First-principles data

crystal  space group  system  functional  remark  result
Ru-Pt compound RuPt2  Cmcm  -  r2SCAN  -  electron-phonon coupling constant λ 0.711; electrons' mean free path at 300 K 2.618 nm
Te3Se5O18  R3  -  PBE0  doubtful: it includes the strain energy of another functional's geometry  energy of mixing from Te4O9 and Se4O9 in the R-3 structure 51.40 meV/atom
ruthenium aluminum germanide Ru2Al2Ge  P-3m1  in the unit cell of Co2Al2Ge  MACE-MPA-0 (machine-learned potential)  without LO-TO splitting  top optical phonon 476 cm-1
Ru-Ag-Zn compound RuAgZn2  Fm-3m  -  r2SCAN+SOC  -  density of states within about 0.2 eV of the Fermi level 0.333 states/eV per atom; mean Fermi velocity 5.692 10⁵ m/s
AlSr2O3H  I4mm  under 3 GPa pressure  PET-OMat-S (machine-learned potential)  -  volume 12.8 Å³/atom
Cu2AsTe  P-6m2  -  r2SCAN  -  resistivity from phonons at 300 K (in the basal plane) 21.31 μΩ cm; resistivity from phonons at 300 K (along c) 17.07 μΩ cm; electron-phonon coupling constant λ 0.839; electrons' mean free path at 300 K 4.761 nm
Re-Os compound ReOs  Pmma  -  PBEsol  -  longitudinal speed of sound in a polycrystal 5.891 km/s; transverse speed of sound in a polycrystal 3.393 km/s; elastic Debye temperature 463.2 K
Sr-Ba-Zn-Ga compound SrBa2Zn2Ga2  R-3m  -  PBEsol  -  volume 32.0 Å³/atom